1. SnP2O6F2 in P-3, Si incorporated on the P sublattice (Si_P), sublattice concentration 1/6: TM net spin magnetization integrated over the cell 1 μB, largest single-site spin moment (m_max) 0.247 μB
2. Co5IrPd6 in Cm, small pair separation: r²SCAN+rVV10 (remark: doubtful) net spin magnetization integrated over the cell 25.71 μB
3. Ca3TeO6 in P21/c, H substituting for O (site 2 of 3), 1 in 24: r²SCAN net spin magnetization integrated over the cell 1 μB, largest single-site spin moment (m_max) 0.141 μB
4. anorpiment (As2S3), Br incorporated on the S sublattice (Br_S) (site 5 of 6), sublattice concentration 1/24: v2-sregTM net spin magnetization integrated over the cell 1.003 μB, largest single-site spin moment (m_max) 0.299 μB
5. ordered Cd0.8Hg0.2S0.8Se0.2 in P1, Sb incorporated on the S sublattice (Sb_S) (site 4 of 4), sublattice concentration 1/16: r²SCAN (remark: doubtful: the moment doesn't fit the electron count, so bands are partly filled on this k-mesh) net spin magnetization integrated over the cell 0.667 μB, largest single-site spin moment (m_max) 0.160 μB
6. chalcopyrite CuBS2, Au incorporated on the B sublattice (Au_B), sublattice concentration 1/8: r²SCAN (remark: doubtful: the moment doesn't fit the electron count, so bands are partly filled on this k-mesh) net spin magnetization integrated over the cell 0.596 μB, largest single-site spin moment (m_max) 0.049 μB
7. Sr2SnSe4 in Ama2, P incorporated on the Se sublattice (P_Se) (4-fold site), sublattice concentration 1/16: TASK net spin magnetization integrated over the cell 1 μB, largest single-site spin moment (m_max) 0.307 μB
8. HgCN2 in P21/c, Cu substituting for Hg, 1 in 8: rVV10 net spin magnetization integrated over the cell 1 μB, largest single-site spin moment (m_max) 0.470 μB
9. β-Y2Si2O7 in C2/m, Ta incorporated on the Y sublattice (Ta_Y), sublattice concentration 1/6: MS1 net spin magnetization integrated over the cell 1.999 μB, largest single-site spin moment (m_max) 1.395 μB
10. Ga3Al4N7 in C2/m, neutral Al vacancy (site 1 of 2), 42-atom cell: r²SCAN (remark: doubtful: the moment doesn't fit the electron count, so bands are partly filled on this k-mesh) net spin magnetization integrated over the cell 2.846 μB, largest single-site spin moment (m_max) 0.257 μB
11. ordered Cd0.5Zn0.5S0.625Te0.375 in P3m1, neutral vacant Te site (Va_Te) (next to 4 Zn), 48 atoms per supercell: r²SCAN net spin magnetization integrated over the cell 0.000 μB, largest single-site spin moment (m_max) 0.000 μB
12. β-Ge3N4 in P63/m, Mn substituting for Ge, 1 in 18: r²SCAN+rVV10 net spin magnetization integrated over the cell 3 μB, largest single-site spin moment (m_max) 2.493 μB